AlScCu2S4 (I-42m) | PBE0 | theoretical band gap: 3.43 eV